Formula; Symmetry; Case; Theory; Remark; Result
D019 Fe3Ga; P63/mmc; Ag substituting for Fe, 5.56% Ag; DFT-r2SCAN; -; "average DOS within approximately ±0.4 eV of the Fermi level 0.586 states/eV per atom; spin polarization near the Fermi level -42.33 %; total spin moment per cell 43.61 Bohr magnetons; largest atomic spin magnetic moment 2.772 Bohr magnetons"
SrHN; Cmcm, No. 63; -; DFT-PBEsol; -; direction-averaged hole mass mh (harmonic mean) 0.517 m_0
BaCaBiBr; R-3m, No. 166; neutral V_Bi defect, 32-atom supercell; DFT-HSE06; -; "calculated HOMO-LUMO energy gap ΔEHL 0.000 eV; total spin moment per cell 1 Bohr magnetons; largest atomic spin magnetic moment 0.046 Bohr magnetons"
LaPdCd; P-62m, No. 189; (10-10) facet, film thickness 6.6 Å; DFT-r2SCAN; -; vacuum work function 2.87 eV
MgHf3Pt2; Pmc21; -; DFT-r2SCAN; -; "lattice parameter a 4.500 Å; cell parameter along the b axis 8.059 Å; c 6.567 Å; ρ_calc 13.25 g cm⁻³; mean nearest-neighbour (NN) spacing 2.667 Å; smallest interatomic separation 2.631 Å"
Cd2SiO4; Fddd, No. 70; (001) facet, film thickness 11.8 Å; DFT-HSE06; -; calculated energy gap 2.89 eV
WCrB; Pnma, No. 62; -; mBEEF; -; average DOS within approximately ±0.4 eV of the Fermi level 0.599 states/eV per atom
Zr5TaZn4; P4/mmm; (110) surface, 9.4 Å film; DFT-r2SCAN; -; surface energy per unit area 1.83 J m-2
ZnCd3Se4; Amm2; -; DFT-HSE06; -; Cd–neighbour distance averaged over the 4 closest atoms 2.655 Å
MgAu2O4; C2/c, No. 15; neutral Mg_Au defect, 28-atom supercell; DFT-HSE06; doubtful: a hybrid seldom loses a moment, so this one has probably kept a false state from its start; "calculated widest gap in the density of states around EF 2.749 eV; calculated HOMO-LUMO energy gap ΔEHL 0.000 eV; total spin moment per cell 0.000 Bohr magnetons; largest atomic spin magnetic moment 0.089 Bohr magnetons"
InB2P2As; P3m1, No. 156; -; r2SCAN+SOC; doubtful: it includes the strain energy of another functional's geometry; ΔEf 0.05 eV/atom
MoSi3C4; P1; neutral C vacancy (site 1 of 4), 32-atom cell; r2SCAN+SOC; doubtful: the cells may differ in a second way, such as a distortion that only some of them made, so their differences needn't come from the stated change; average DOS within approximately ±0.4 eV of the Fermi level 0.176 states/eV per atom
Au5Ag6Cu; Immm, No. 71; neutral V_Ag defect (next to 4 Ag, 6 Au and 2 Cu), 36-atom supercell; DFT-r2SCAN; -; average DOS within approximately ±0.4 eV of the Fermi level 0.255 states/eV per atom
NiB; I4_1/amd, No. 141; (110) facet, film thickness 5.2 Å; MACE-MPA-0 (machine-learned potential); -; surface energy per unit area 1.86 J m-2
FeC6Sn2N6; P-3, No. 147; ultrathin sheet, 1 ML; TM; doubtful: the result may have an error that comes from the set-up or the analysis; electron affinity χ 2.14 eV
Y2OsNiSi2Ge2; Pm, No. 6; -; r2SCAN+rVV10; doubtful: it includes the strain energy of another functional's geometry; mixing energy relative to Y2OsNiGe4 and Y2OsNiSi4 in the Amm2 structure 1.259 meV per atom
TiNiCu2; -; (001)-oriented slab, thickness ≈ 10 Å, indexed as {001} in the underlying tetragonal cell, Ag substituted for the outermost Cu; DFT-r2SCAN; -; vacuum work function 4.14 eV
HfZr2TiTe8; P2/m, No. 10; Br_Te defect (next to 1 Ti and 2 Zr), site fraction 1/16; MACE-MPA-0 (machine-learned potential); doubtful: it includes the strain energy of another functional's geometry; energy of substitution -0.82 eV
CsLu2Br7; Cmmm; -; PET-OMat-S (machine-learned potential); -; ΔEf -1.96 eV/atom
Mg4La3Sc; P4/mmm, No. 123; neutral V_La defect (next to 6 La and 8 Mg), 32-atom supercell; DFT-PBEsol; -; average DOS within approximately ±0.4 eV of the Fermi level 1.118 states/eV per atom
WMoS4; -; neutral S_Mo defect in a sheet, 24-atom supercell; DFT-HSE06; -; "calculated widest gap in the density of states around EF 0.774 eV; calculated HOMO-LUMO energy gap ΔEHL 0.679 eV"
Ag2GeS3; Cc, No. 9; (010) facet, film thickness 12.1 Å; r2SCAN+D3(BJ)-ATM; -; surface energy per unit area 0.48 J m-2
PdAgO3; Cmmm, No. 65; N_O defect (3-fold site), site fraction 1/18; DFT-r2SCAN; -; energy of substitution 2.71 eV
Mg2Zn3SSe4; R3m, No. 160; -; DFT (LDA); -; direction-averaged hole mass mh (harmonic mean) 0.359 m_0
TlP5; Pmc21; Si substituting for P (site 4 of 8), 1 in 20; TPSS; doubtful; "total spin moment per cell 0.333 Bohr magnetons; largest atomic spin magnetic moment 0.072 Bohr magnetons"
GeO2; Pna2_1, No. 33; neutral O_i defect, 24-site supercell, μ_O at the O-rich limit; DFT-PBEsol; -; formation energy 1.68 eV
chalcopyrite CuInS2; I-42d; Ti substituting for Cu, 25% Ti; DFT-r2SCAN; -; "lattice parameter a 5.628 Å; c 11.29 Å; ⟨d⟩ from the doped site to its 4 NNs 2.428 Å; relative variation of the volume per atom 5.393 %"
NaBaHgBi; F-43m; (110) surface, 5.7 Å film; DFT-HSE06; -; calculated energy gap 1.23 eV
MgBrAt; C2/m, No. 12; -; HSEsol; -; calculated Eg^dir 3.476 eV
Hf3ZrN3; R3m, No. 160; B_N defect (site 3 of 3), site fraction 1/12; DFT-r2SCAN; -; "lattice parameter a 3.226 Å; c 31.66 Å; ⟨d⟩ from the doped site to its 6 NNs 2.313 Å; relative variation of the volume per atom 1.384 %"
Hf3Zr3Ti2N8; Cm; neutral N vacancy (next to 2 Ti and 4 Zr), 48-atom cell; DFT-HSE06; -; average DOS within approximately ±0.4 eV of the Fermi level 0.307 states/eV per atom
Ti3Pd4; R-3, No. 148; -; DFT-r2SCAN; -; "lattice parameter a 11.82 Å; c 5.393 Å"